DFT results

- ordered Sn$_{0.125}$Si$_{0.875}$ (space group No. 25): r2SCAN (remark: without LO-TO splitting) top optical phonon 503 cm⁻¹